## amorphous In-Ga-Zn oxide (In:Ga:Zn = 10:1:1), In atom (neighbours O at 2.01, 2.09, 2.09, 2.41 and 2.41 Å; nearest metal In at 3.14 Å; 2.48 Å from the defect) at an O vacancy (charge +2; the missing O was bonded to 2 In, 1 Ga and 1 Zn; nearest metals Zn at 1.9 Å, In at 2.3 Å, In at 2.5 Å, Ga at 2.5 Å and Ga at 3.6 Å)
HSE06 ΔSCF on r2SCAN geometries results
remark: not checked against measurements; a learned potential made the glass; without the cell's charged background, about 0.2 eV higher per unit of positive charge
In 3d chemical shift in binding energy, referenced to the average of all In sites in the defect-free film: 0.58 eV

## hydroxylated anatase TiO2(001) slab with 4.7 terminally bound OH per nm² of surface, O atom (in C9H21O6Ti; bonded to C and O; accepting an H bond from O) of the adsorbed product of the step O-Ti(OiPr)3* + O3 → O-Ti(OiPr)2(OCMe2-OOOH)* (earlier: Ti(OiPr)4 binds at O-H and loses OiPr as iPrOH), surface coverage 0.78 nm⁻²
PBEsol ΔSCF on r2SCAN+rVV10 geometries results
remark: its lab check passed, but had no case like this; the real surface's full reconstruction is left out; the product may have lower forms
O 1s binding energy (referenced to the vacuum level of the adsorbate-free surface, calibrated to one measured line): 538.26 eV
binding energy offset of the oxygen 1s photoemission peak from the substrate's own peak: 2.57 eV

## free pair of neutral helium and palladium atoms, lowest-lying state found, central collision (b = 0), energy in the centre-of-mass frame
scalar-relativistic LDA results
remark: not checked against measurements
closest-approach distance at 1 eV: 1.379 Å
closest-approach distance at 3 eV: 1.240 Å
closest-approach distance at 10 eV: 1.046 Å
closest-approach distance at 30 eV: 0.844 Å
closest-approach distance at 100 eV: 0.619 Å
closest-approach distance at 300 eV: 0.440 Å

## the aqueous cleavage of the In-O bond of In(OH)2(H2O)-OIn(OH)2(H2O) (a cluster model of In2O3) by HCl, 3 further explicit waters, etchant at 1 mol/L, its parts already together, a path on which the metal first binds the new group
ωB97M-V/SMD//B3LYP-D4 results
remark: this method missed its lab check; the metal has fewer neighbors than in many solids, so may react far more easily than its film; the metal may hold too few waters; ωB97M-V's barriers on metals are below measured ones; forms with a further bridge, which can be much lower, were left out
gas-phase electronic term ΔE‡_gas of the Gibbs energy of activation at 25 °C: 48.1 kJ mol⁻¹
implicit solvation term in ΔG‡ (25 °C): -2.8 kJ mol⁻¹
zero-point energy contribution to the Gibbs free energy of activation at 25 °C: -8.4 kJ mol⁻¹
thermal enthalpy contribution to ΔG‡ at 25 °C: -1.0 kJ mol⁻¹
entropic contribution (−TΔS‡) to the Gibbs free energy of activation at 25 °C: 0.5 kJ mol⁻¹

## gaseous SiH2(NCMe), name: (acetonitrile)dihydridosilicon
binary-encounter-Bethe (BEB) theory on Hartree-Fock orbitals with an ωB97M-V threshold results
remark: not checked against measurements
total electron impact ionisation cross-section at 50 eV: 10.8 Å²
total electron impact ionisation cross-section at 70 eV: 10.9 Å²
total electron impact ionisation cross-section at 100 eV: 10.3 Å²
total electron impact ionisation cross-section at 200 eV: 7.81 Å²
total electron impact ionisation cross-section at 500 eV: 4.45 Å²
total electron impact ionisation cross-section at 1000 eV: 2.67 Å²

## zinc blende SiGe, Vac_{Si}–B_{Ge} pair, an ordered alloy, charge -1, spin 1, about C3v symmetry, nucleus: Si with 4 Ge at 2.40 to 2.42 Å, 2.42 Å from the atom with the most spin, mean of 3 alike
HSE results
remark: the ground state is unsure; the isotropic part lacks core polarization
²⁹Si isotropic hyperfine coupling constant: -3.32 MHz
²⁹Si anisotropic HFCC A_aniso (A∥ = A_iso + 2A_aniso): -1.16 MHz

## gaseous Si(allyl)H3, name: (allyl)silane
ωB97M-V//ωB97X-D3(BJ) results
remark: not checked against measurements
VIE: 9.38 eV
adiabatic ionisation potential (AIP): 8.78 eV

## a-WO3 surface (4.1 OH nm⁻²) representing the native oxide of tungsten, tetrakis(dimethylamido)hafnium adsorbed on a full inhibitor layer of bis(dimethylamino)dimethylsilane (bound by SiMe2(NMe2)2 + 2 H* → SiC4H13N* + C2H7N; 2.0 per nm²), less one molecule per cell,, 1.46 nm² periodic slab model
transition-state theory on optB88-vdW//r2SCAN+rVV10 results
remark: not checked against measurements; one patch of a glass that a learned potential made; with estimated vibrations
Arrhenius Ea for molecular desorption at 250 °C: 1.09 eV
log10 of the rate coefficient for molecular desorption in s⁻¹ at 150 °C: 6.0
log10 of the rate coefficient for molecular desorption in s⁻¹ at 250 °C: 8.6
log10 of the rate coefficient for molecular desorption in s⁻¹ at 350 °C: 10.2